Simulation summary

We ran PBEsol + Boltzmann transport with a constant mean free path on KCu2Se2 in I4/mmm (r2SCAN structure) (remark: the same calculation in r2SCAN missed its lab check; so anisotropic that a polycrystal's value can lie far from the mean) and found that its 1/(e·abs(mean R_H)) at 295 K is 1.31 ×10²² cm⁻³ and its μ_Hall/ℓ (T = 295 K, MFP ℓ in nm) is 1.97 cm² V⁻¹ s⁻¹.

We ran r²SCAN + Boltzmann transport with a constant mean free path on tetragonal Hf3Sb in I-4, No. 82 (r2SCAN-optimized geometry) (remark: this method missed its lab check; so anisotropic that a polycrystal's value can lie far from the mean) and found that its 1/(e·abs(mean R_H)) at 295 K is 0.842 ×10²² cm⁻³ and its μ_Hall/ℓ (T = 295 K, MFP ℓ in nm) is 1.63 cm² V⁻¹ s⁻¹.

We ran HSE06 + Boltzmann transport with a constant mean free path on orthorhombic Pd2B in Pnnm, No. 58 (r2SCAN-relaxed structure, c < a < b) (remark: the same calculation in r2SCAN missed its lab check; so anisotropic that a polycrystal's value can lie far from the mean) and found that its 1/(e·abs(mean R_H)) at 295 K is 6.21 ×10²² cm⁻³ and its μ_Hall/ℓ (T = 295 K, MFP ℓ in nm) is 0.820 cm² V⁻¹ s⁻¹.

When hexagonal Pt2Sn3 in P63/mmc, No. 194 (r2SCAN-optimized geometry) is calculated with r²SCAN + Boltzmann transport with a constant mean free path (remark: this method missed its lab check; the bands' parts of the mean Hall coefficient nearly cancel, so unequal scattering could change even its sign; so anisotropic that a polycrystal's value can lie far from the mean), the 1/(e·abs(mean R_H)) at 295 K is 27.9 ×10²² cm⁻³ and the μ_Hall/ℓ (T = 295 K, MFP ℓ in nm) is 0.150 cm² V⁻¹ s⁻¹.